DFT results

Crystal, Case, Theory, Remark, C–H distance between the reacting atoms in the transition state [Å], H–Ru distance between the reacting atoms in the transition state [Å], C–Ru distance between the reacting atoms in the transition state [Å]
clean Ru(0001), "reaction HfCp2Me2 → C12H15Hf* + H* (by C-H scission; HfCp2Me2 = bis(cyclopentadienyl)dimethylhafnium) at a full inhibitor layer of butanethiol (bound by BuSH → C4H9S* + ½ H2; 5.7 per nm²), less one molecule per cell,, 1.57 nm² cell", r2SCAN+rVV10, "an unconfirmed saddle; the inhibitors move aside, over an unknown barrier", 1.56, 1.65, 2.07